crystal & space group & functional & density of states within about 0.2 eV of the Fermi energy [states/eV per atom] \\
\hline
Ni₄AgCuSn₂ & R3m & WC & 0.539 \\